Crystal; Space group; Functional; Remark; Result
In3Sb2As; P3m1; DFT-r2SCAN; doubtful: the k-mesh, or the interpolation on it, may be too coarse; "Voigt–Reuss–Hill shear modulus 19.79 GPa; Young's modulus (Voigt–Reuss–Hill average) 52.07 GPa; single-crystal elastic constant C11 74.15 GPa; single-crystal elastic constant C12 39.89 GPa; VRH Poisson's ratio 0.316; Vickers hardness H_V from an empirical formula 2.989 GPa"
Fe6PtPd; P4/mmm; EAM (force field); -; "Voigt–Reuss–Hill shear modulus 42.80 GPa; Young's modulus (Voigt–Reuss–Hill average) 117.1 GPa; single-crystal elastic constant C11 169.1 GPa; single-crystal elastic constant C12 136.9 GPa; single-crystal elastic constant C13 138.4 GPa; single-crystal elastic constant C33 167.6 GPa"
Ga4P3F3; C2; PET-MAD-S 1.6 (machine-learned potential); -; "Voigt–Reuss–Hill shear modulus 28.51 GPa; Young's modulus (Voigt–Reuss–Hill average) 73.08 GPa; VRH Poisson's ratio 0.281; polycrystalline longitudinal elastic wave velocity v_l 4.726 km s⁻¹; polycrystalline shear wave velocity 2.606 km s⁻¹; θ_D from the mean sound velocity 336.5 K"
MgSnN2; I-42d; PET-OMAD-S+D3(BJ) (machine-learned potential); -; "Voigt–Reuss–Hill shear modulus 58.76 GPa; Young's modulus (Voigt–Reuss–Hill average) 153.6 GPa; single-crystal elastic constant C11 173.6 GPa; single-crystal elastic constant C12 107.2 GPa; single-crystal elastic constant C13 112.7 GPa; single-crystal elastic constant C33 180.3 GPa"
GeHfO4; P21; SevenNet-0 (machine-learned potential); -; "Voigt–Reuss–Hill shear modulus 18.34 GPa; Young's modulus (Voigt–Reuss–Hill average) 51.88 GPa; VRH Poisson's ratio 0.415; polycrystalline longitudinal elastic wave velocity v_l 6.077 km s⁻¹; polycrystalline shear wave velocity 2.321 km s⁻¹; θ_D from the mean sound velocity 265.9 K"
ordered Sc2Se1.5Te1.5; P2/m; PET-OMAD-S+D3(BJ) (machine-learned potential); -; "Voigt–Reuss–Hill shear modulus 27.81 GPa; Young's modulus (Voigt–Reuss–Hill average) 68.64 GPa"
ordered In0.5Al0.5GaO3; Cm; SevenNet-l3i5 (machine-learned potential); doubtful: the cell is unstable against strain in DFT; "Voigt–Reuss–Hill shear modulus 47.65 GPa; Young's modulus (Voigt–Reuss–Hill average) 123.0 GPa; VRH Poisson's ratio 0.290; polycrystalline longitudinal elastic wave velocity v_l 5.501 km s⁻¹; polycrystalline shear wave velocity 2.991 km s⁻¹; θ_D from the mean sound velocity 436.9 K"
FeSi-type RuSi; P213; DFT-PBEsol; -; "Voigt–Reuss–Hill shear modulus 110.4 GPa; Young's modulus (Voigt–Reuss–Hill average) 285.8 GPa; single-crystal elastic constant C11 330.5 GPa; single-crystal elastic constant C12 181.6 GPa; single-crystal elastic constant C44 143.9 GPa"